Simulation summary

## K3Na(NO3)4 (R-3)
r2SCANh results
net magnetic moment μ: 0.00 μ_B/atom

## NaBaAlH6 (F-43m, no. 216)
r²SCAN results
net magnetic moment μ: 0.00 μ_B/atom

## BaCu2F6 (I422)
HSE results
net magnetic moment μ: 0.00 μ_B/atom

## SrSn2 (Fd-3m, no. 227)
GGA-PBE results
net magnetic moment μ: 0.00 μ_B/atom

## KLiBeO2 (Pbcm)
r2SCAN+rVV10 results
net magnetic moment μ: 0.00 μ_B/atom

## SrCu3 (P-62m)
r²SCAN results
net magnetic moment μ: 0.00 μ_B/atom

## SiS2 (P41212, no. 92)
rev-vdW-DF2 results
net magnetic moment μ: 0.00 μ_B/atom

## Ta2VWN6 (Pmm2)
r²SCAN results
net magnetic moment μ: 0.06 μ_B/atom

## GdRh3Pb2 (P-3m1, no. 164)
r²SCAN results
net magnetic moment μ: 0.00 μ_B/atom

## Ba2ReO4 (I4/mmm, no. 139)
HSE results
net magnetic moment μ: 0.00 μ_B/atom

## TlPd2Te3 (P-3m1, no. 164)
r²SCAN results
net magnetic moment μ: 0.00 μ_B/atom

## Cs2CdCoO4 (I-4, no. 82)
r²SCAN results
net magnetic moment μ: 0.00 μ_B/atom

## Zn2SnSe4 (I-42m, no. 121)
HSE results
net magnetic moment μ: 0.00 μ_B/atom

## CaAg2F8 (I422)
r²SCAN results
net magnetic moment μ: 0.00 μ_B/atom

## Rb2KFeF5 (Pccn, no. 56)
r2SCAN+U results
remark: the magnetic order is undecided
net magnetic moment μ: 0.44 μ_B/atom

## Cs2HgO2 (I4/mmm)
GGA-PBE results
net magnetic moment μ: 0.00 μ_B/atom

## YSiI (P-3m1, no. 164)
r2SCAN+rVV10 results
net magnetic moment μ: 0.00 μ_B/atom

## CuPa2O6 (P21/c)
r²SCAN results
remark: the magnetic order is undecided
net magnetic moment μ: 0.11 μ_B/atom

## KGeBr3 (Cmcm, no. 63)
r2SCAN+rVV10 results
net magnetic moment μ: 0.00 μ_B/atom

## ZnWO4 (P2/c)
r²SCAN results
net magnetic moment μ: 0.00 μ_B/atom

## CsTl2TaS4 (P-42c)
r²SCAN results
net magnetic moment μ: 0.00 μ_B/atom

## BaAc2Si2O8 (R-3m, no. 166)
GGA-PBE results
net magnetic moment μ: 0.00 μ_B/atom

## PbFCl-type BaIF
optB86b-vdW results
net magnetic moment μ: 0.00 μ_B/atom

## Cs2KMnF6 (I4/mmm, no. 139)
r2SCAN+U+rVV10 results
remark: the magnetic order is undecided
net magnetic moment μ: 0.40 μ_B/atom